DFT results

HSE06-D3(BJ)//r²SCAN+rVV10 run on Br-terminated Si(100)-(2×1) (one Br per dimer atom), etch step (*Si)2(*SiBr)SiBr + H2O(g) → (*Si)2SiBr(OH) + *SiHBr (H2O breaking the Si-Si dimer bond), 1.18 nm² cell (remark: its k-points omit Γ, so the gap may be too wide) finished: calculated thin-slab energy gap before the reaction step, taking surface states into account = 1.93 eV, slab HOMO energy vs. vacuum before the reaction step = -6.26 eV, pre-reaction lowest unoccupied energy level of the slab with respect to vacuum = -4.33 eV, calculated HOMO–LUMO gap of the thin slab at the transition state, including surface states = 1.88 eV, calculated thin-slab energy gap with the products still on the surface, taking surface states into account = 1.96 eV
HSE06-D3(BJ)//r²SCAN+rVV10 run on silylated a-SiO2 (OSiMe3: 2.1 nm⁻², OH: 2.1 nm⁻²), etch step (*O)3Si(OSi(CH3)3) + HF(g) → (*O)3SiF + Si(CH3)3(OH)(g) (HF replacing OSi(CH3)3), at the Si that starts bonded to O at 1.59, O at 1.61, O at 1.65 and O at 1.65 Å, whose 1.59 Å bond breaks, 1.45 nm² cell (remark: one patch of a glass that a learned potential made; one site of one small amorphous model) finished: calculated thin-slab energy gap before the reaction step, taking surface states into account = 6.50 eV, slab HOMO energy vs. vacuum before the reaction step = -7.68 eV, pre-reaction lowest unoccupied energy level of the slab with respect to vacuum = -1.18 eV, calculated gap between the highest occupied and lowest unoccupied levels of the thin slab, surface states included, after the step and loss of any gaseous product = 6.50 eV, vacuum-aligned highest occupied level of the product slab, free of gaseous products = -7.89 eV, vacuum-aligned lowest unoccupied level of the product slab, free of gaseous products = -1.39 eV